DFT results

Formula	Symmetry	lab value	Functional	Result
SrDy2O4	No. 62	-	r²SCAN0	mass density 7.84 g/cm3; energy above the convex hull of competing phases -9 meV per atom
NiAs-type ScTe	-	density 5.65 g/cm³ (hexagonal, 298 K)	r²SCAN+rVV10	mass density 5.64 g/cm3; energy above the convex hull of competing phases -15 meV per atom; E_coh per atom 4.70 eV atom⁻¹; density of states at the Fermi energy 0.68 per eV per atom
ordered Sr0.25Ca0.75Si	No. 25	-	DFT (r2SCAN)	mass density 2.69 g/cm3; energy above the convex hull of competing phases 10 meV per atom; E_coh per atom 3.92 eV atom⁻¹; density of states at the Fermi energy 0.35 per eV per atom
ScPt2Si	Cmcm	-	DFT (r2SCAN)	mass density 12.12 g/cm3; energy above the convex hull of competing phases -4 meV per atom; E_coh per atom 6.21 eV atom⁻¹; density of states at the Fermi energy 0.24 per eV per atom